DFT (r2SCAN) run on TbTiTaN4 (P4/nmm, #129) finished: atomic volume = 12.3 A^3/atom
DFT (r2SCAN) run on Mn4RhIr (P4/mmm, #123) finished: atomic volume = 14.1 A^3/atom
hybrid DFT (HSE06) run on W3O5 (Pnnm, #58) finished: atomic volume = 12.4 A^3/atom
DFT (r2SCAN) run on Y2Zr2O7 (yttrium zirconate) (P-1, #2) finished: atomic volume = 13.1 A^3/atom
DFT (r2SCAN) run on Co2PdIn2 (I4/mmm) finished: atomic volume = 16.6 A^3/atom
DFT (r2SCAN) run on Ga9B4 (C2/m), no spin finished: atomic volume = 16.2 A^3/atom
r2SCAN+U run on Li2Mn(CO3)2(O2) (P-1, #2) finished: atomic volume = 10.0 A^3/atom
DFT (r2SCAN) run on Zr4MnRuO (F-43m, #216) finished: atomic volume = 17.0 A^3/atom
r2SCAN+rVV10 run on CSb7 (P2/m) finished: atomic volume = 28.8 A^3/atom
r2SCAN+rVV10 run on GaMoTe2 (C2/m, #12) finished: atomic volume = 30.4 A^3/atom
DFT (r2SCAN) run on Sr3Y2P4 (Pmc21, #26) finished: atomic volume = 27.0 A^3/atom
r2SCAN+U run on Ni2CoMoO6 (P2/c, #13) finished: atomic volume = 10.9 A^3/atom
DFT (r2SCAN) run on Co5Si3 (I4/mcm, #140) finished: atomic volume = 10.8 A^3/atom
r2SCANh run on CuCd2AuS4 (Cmmm, #65) finished: atomic volume = 19.3 A^3/atom
DFT (r2SCAN) run on Cs4AuSn3 (I-4) finished: atomic volume = 44.9 A^3/atom
r2SCAN+rVV10 run on MnCuZnP2 (P3m1, #156) finished: atomic volume = 15.3 A^3/atom